| Formula | Symmetry | System | Functional | Result |
|---|---|---|---|---|
| Al1 Nb6 Pt1 | Pm-3 | Sn_{Al}, 1 in 4 | DFT (r2SCAN) | mean density of states in a window of roughly ±0.4 eV centred on EF 1.103 states/eV per atom |
| Al2 Sc1 | Cmmm | Hᵢ (q = 0), 72-atom cell | MVS | mean density of states in a window of roughly ±0.4 eV centred on EF 0.338 states/eV per atom |
| rock-salt gallium(II) telluride | - | - | optB88-vdW | mean density of states in a window of roughly ±0.4 eV centred on EF 0.380 states/eV per atom |
| Sc5 Sn3 | P6₃/mcm | Bi_{Sn}, 1 in 12 | DFT-PBEsol | mean density of states in a window of roughly ±0.4 eV centred on EF 0.784 states/eV per atom |
| cubic perovskite BaFeO₃ | - | Se_{O}, 8.33% Se | DFT-PBEsol | mean density of states in a window of roughly ±0.4 eV centred on EF 0.308 states/eV per atom; spin polarisation in the vicinity of the Fermi level -17.35 %; total magnetic moment per cell 15.68 μB; maximum spin magnetic moment on a single atom 2.985 μB |
| Mg5Ta3N8 | R-3m | neutral Mg vacancy (site 1 of 3), 32-atom cell | DFT-PBEsol | mean density of states in a window of roughly ±0.4 eV centred on EF 0.055 states/eV per atom |
| Cu1 In4 Pd2 | R-3m | Cu_{Pd} (q = 0), 28-atom cell | hybrid DFT (HSE06) | mean density of states in a window of roughly ±0.4 eV centred on EF 0.365 states/eV per atom |
| Au8 Cu1 In2 | Immm | Au_{In} (q = 0), 33-atom cell | DFT (r2SCAN) | mean density of states in a window of roughly ±0.4 eV centred on EF 0.300 states/eV per atom |